DFT results

Mg2Rh (Cmcm, orthorhombic), (010) surface plane, 13.6 Å slab; HISS; vacuum work function 3.65 eV
Hf3Mn2Fe (P4/mmm, tetragonal), (110) surface plane, 8.8 Å slab; r2SCAN meta-GGA; vacuum work function 4.44 eV
RuCo2Ni2 (C2/m, monoclinic), (100) surface plane, 3.6 Å slab; r2SCAN meta-GGA; vacuum work function 4.77 eV
In2BiTe (Cmcm), (010) surface, 8.9 Å film; r2SCAN meta-GGA; vacuum work function 4.72 eV
HfZrN2 (C2/m, monoclinic), (010) surface plane, 4.7 Å slab; DFT (PBEsol); vacuum work function 3.74 eV
Ti2NbGe6, (001) slab, ~14 Å slab cut parallel to {0001} of the hexagonal parent structure, with Zr occupying the outermost Ti sites; HSE06 hybrid DFT; vacuum work function 3.52 eV
LaOsGe3 (I4mm, tetragonal), (100) surface plane, 8.8 Å slab; r2SCAN meta-GGA; vacuum work function 4.26 eV
Y3RhGa3Si2 (P-62m, hexagonal), (10-10) surface plane, 17.7 Å slab; r2SCAN-L; vacuum work function 3.08 eV
ScAuZnAl (F-43m, cubic), (110) surface plane, 4.5 Å slab; MGGAC; vacuum work function 4.18 eV
HfSnS2Te2 (P2/m), sheet, 1 layer; rev-vdW-DF2 (remark: doubtful); vacuum work function 5.58 eV
Nb4AlSiC2 (P-6m2, hexagonal), (11-20) surface plane, 4.7 Å slab; HISS; vacuum work function 3.87 eV
Mg3Ag3Zn2 (Immm, orthorhombic), (100) surface plane, 6.7 Å slab; r2SCAN meta-GGA; vacuum work function 3.40 eV
V2Ru2Ga (Cmcm, orthorhombic), (110) surface plane, 11.9 Å slab; r2SCAN meta-GGA; vacuum work function 3.78 eV
Co5Pt6Cu, (010) slab, ~11 Å slab cut parallel to {110} of the tetragonal parent structure, with Ir occupying the outermost Co sites; DFT (PBEsol); vacuum work function 5.70 eV
Ti2Ni2Sn (P42/mnm), (100) surface, 13.5 Å film; DFT (PBEsol); vacuum work function 3.91 eV
CsF2, (001) slab, approx. thickness 11 Å, Br instead of the outermost F; v2-sregTM; vacuum work function 5.69 eV
YRhAu2 (I-4m2), (100) surface, 10.4 Å film; HSE06 hybrid DFT; vacuum work function 3.77 eV
Mn6Ge2P (P-62m), (10-10) surface, 10.9 Å film; HSE06 hybrid DFT; vacuum work function 4.25 eV
Ti5RhSb2 (I4/mcm, tetragonal), (101) surface plane, 11.5 Å slab; HSE06 hybrid DFT; vacuum work function 3.77 eV
L12 YPd3, (111) surface plane, 4.7 Å slab; MS1; vacuum work function 3.92 eV
CoAgCu (C2/m, monoclinic), (100) surface plane, 11.9 Å slab; HSE06 hybrid DFT; vacuum work function 4.03 eV
C49 ZrSi2, (100) surface plane, 7.3 Å slab; SCAN+rVV10; vacuum work function 4.56 eV; vs measured: ZrSi2 (Cmcm): work function 3.95 eV
CaNiAsN (P4/nmm), (100) surface, 5.5 Å film; HSE06 hybrid DFT; vacuum work function 3.12 eV
Au5Ag, (10-10) slab, ~9 Å slab cut parallel to {11-20} of the hexagonal parent structure, with Ni occupying the outermost Au sites; r2SCAN meta-GGA (remark: doubtful); vacuum work function 4.33 eV